formula, space group, system, functional, ρ_calc [g/cm3], mean nearest-neighbour (NN) spacing [Å], shortest Ga–neighbor distance in the first coordination shell [Å], first-shell Ga bond distance (max.) [Å], strain component in the direction normal to (110) [%]
cubic IrRuZnGa, F-43m, biaxially strained by -1% in the (110) plane, DFT (r2SCAN), 13.26, 2.575, 2.574, 2.611, 0.843